Simulation summary

Crystal & Symmetry & System & Method & Remark & Result \\
\hline
Rh & Fm-3m & Cu on Rh's site at the intrinsic stacking fault on (111) & r2SCAN & - & Bader charge of Cu (on the site nearest the fault plane) 0.24 e; distance from Cu to its nearest atom (on the site nearest the fault plane) 2.673 Å; Bader charge of Cu (far from the fault) 0.24 e; distance from Cu to its nearest atom (far from the fault) 2.68 Å; relaxation volume (far from the fault) -1.6 Å³ \\
WO$_{2}$Cl$_{2}$/Cu(111), clean surface & - & not dissociated, surface concentration 1.14E14 cm-2 & r2SCAN+rVV10 & at best metastable, as a reacted form is lower in r2SCAN+rVV10 & deformation energy of the surface 0.04 eV; deformation energy of the adsorbate 0.05 eV; interaction energy of the deformed adsorbate and surface -0.83 eV; nonlocal dispersion term of the adsorption energy -0.44 eV; zero-point energy change on adsorption 0.00 eV; highest harmonic wavenumber of the adsorbate 1027 cm-1 \\
GaN(0001), with three F for every four top Ga atoms & - & reaction Ga* + F* + Hacac(g) → Ga(acac)* + HF(g) at a top Ga atom (originally bonded to 3 N and 3 F), 1.40 nm^2 surface supercell & rev-vdW-DF2//r2SCAN+rVV10 & not checked against measurements; the polar slab has an unscreened field & reaction energy of the ligand's uptake -1.40 eV \\
product complex (PC) for the ligand exchange AlF$_{3}$(g) + SiH$_{2}$I$_{2}$(g) → AlF$_{2}$I(g) + SiH$_{2}$FI(g) & - & in the singlet electronic state & r2SCAN-D4//ωB97X-D3(BJ) & not checked against measurements & enthalpy at 298 K relative to the separated reactants -84.7 kJ/mol \\